Simulation summary

An O atom (bonded to 2 Ga and 1 Zn at 1.86 to 1.94 Å) in InGaZnO4 quenched into the amorphous state at 3 K ps⁻¹ (defect-free, quenched sample 1) was studied in r²SCAN with semicore states (remark: such values missed their lab check; a learned potential made the glass), where its ¹⁷O QCC (C_Q) equals 4.41 MHz.

Within DFT-HSE06, self-trapped holes (a peroxide at charge +2) in amorphous In-Ga oxide (In:Ga = 1:1) (on atoms within a few Å of an O site at the top of the valence band, originally bonded to In at 2.04 Å, In at 2.10 Å, In at 2.11 Å) (remark: a learned potential made the glass; not checked against measurements, and a related check on crystals missed; a single hole may be bound too weakly; one site in one model) is found to have an effective correlation energy U_eff of -0.22 eV.

Within ωB97M-V//r²SCAN+rVV10, the reaction Hf(DME)* + 4 Cl* → Hf vacancy + HfCl4(DME)(g) (DME = 1,2-dimethoxyethane) at a top Hf atom (originally bonded to 4 O and 3 Cl) on chlorinated monoclinic HfO2(-111), with 9.2 Cl per nm² (1.31 nm² cell) (remark: not checked against measurements; includes the strain of a crowded layer; may include a rearrangement of the surface) is found to have a desorption energy of the etching product of 1.66 eV.

Within r²SCAN+rVV10, the reaction O-[C5H15N2Si]* + MoCl5 → O-MoCl4* + [C5H15N2Si]Cl at a full inhibitor layer of tris(dimethylamino)(methyl)silane (bound by SiMe(NMe2)3 + H* → SiC5H15N2* + C2H7N; 1.4 per nm²), less one molecule per cell, on amorphous SiO2 with 4.1×10¹⁴ OH/cm² (1.45 nm² cell) (remark: not checked against measurements; one patch of a glass that a learned potential made; the slab has a lower form) is found to have an apparent activation energy relative to the separated reactants of 1.72 eV, a ΔE‡ (from the adsorbed state) of 3.05 eV, an energy of the adsorbed products relative to the separated reactants of -0.20 eV and a reaction energy between isolated reactants and isolated products of 0.42 eV.

The etch step *GaCl + *N + HF(g) + H2O(g) → *GaCl-F + *N-H + H2O(g) (HF splitting its H-F bond over GaCl and N, with H2O as the proton's relay) on GaN(0001), with three Cl for every four top Ga atoms (at a site where one N atom starts bonded to Ga at 1.93, Ga at 1.94, Ga at 1.95, Ga at 1.98 Å, 1.05 nm² cell) was studied in ωB97M-V//r²SCAN+rVV10 (remark: not checked against measurements; a higher saddle may lie on the way; other bonds change too; the polar slab has an unscreened field; the product isn't quite the equation's; the saddle covers only a later part of the step; the saddle covers only part of the step), where its activation energy of the reverse reaction, measured from the adsorbed products equals 1.00 eV.

The etch step *RuOCl2 + *Cl → RuOCl3(g) (the Ru is an adatom, and takes Cl from the terrace) on Ru(0001) with 6.0 Cl/nm² on the terrace (1.01 nm² cell) was studied in r²SCAN+rVV10 (remark: not checked against measurements; the open-shell product is less sure), where its effective barrier including desorption, defined as the largest rise from any state to a later state equals 4.49 eV.

SiCl3 adsorbed on Mo(321) was studied in RPBE//rev-vdW-DF2 (remark: the same calculation in rev-vdW-DF2 missed its lab check; some starts fell apart, so it may be short-lived), where its formation energy (gas-phase references: HCl, SiH4, H2) equals -2.35 eV.

Within B2GP-PLYP-D3(BJ)//ωB97X-D3(BJ), the splitting of a free IrBr(CO) molecule into neutral Ir(CO) and Br fragments (remark: not checked against measurements) is found to have a dissociation energy at 0 K of 2.76 eV.